Simulation summary

compound	symmetry	case	method	electron band mass [m_0]
tetragonal C4H12Cl2CoN20	No. 104	at 16 GPa	HSE06	2.36